Simulation summary

In2MoO6 (space group P42/mnm, #136) / r2SCAN / r2SCAN electronic dielectric constant: 5.75
Ti2BN (space group Cmcm, #63) / r2SCAN / theoretical energy gap: 0.0 eV
Bi2Te3 (space group R-3m, #166) / HSE06+D3 / theoretical minimum direct band gap: 0.63 eV / ρ: 8.21 g cm⁻³ / formation energy with respect to competing phases: -64 meV per atom; vs measured: smallest direct gap 0.18 eV, density 7.86 g/cm³ (tetradymite structure, from X-ray cell)
AcHg6 (space group P4/mmm, #123) / Meep, on r2SCAN / WGP extinction ratio at 193 nm: 4.7 dB / wire-grid transmission for the passed polarisation at 193 nm: 18 %